Computed values

r2SCAN+rVV10 shifted to the HSE06 gap run on monoclinic Cs3LiCe2Se6 (C2/m) finished: static refractive index n(0) = 2.40, ε∞ = 5.74, refractive index n (λ = 589 nm) = 2.99, long-wavelength refractive-index anisotropy = 0.172, double refraction for 589 nm light = 0.583, photon energy hν at the 1 per micron onset of direct absorption = 2.16 eV
r2SCAN+rVV10 run on monoclinic C12H10Br2O6 (P2_1/c) finished: electron effective mass = 6.70 m0
DFT-r2SCAN run on monoclinic bismuth sesquioxide (Bi2O3) (Pm) finished: electron effective mass = 1.10 m0
DFT-r2SCAN run on monoclinic Rb2Th(SH)2S2 (C2/m) finished: Eg (r2SCAN, no SOC) = 2.91 eV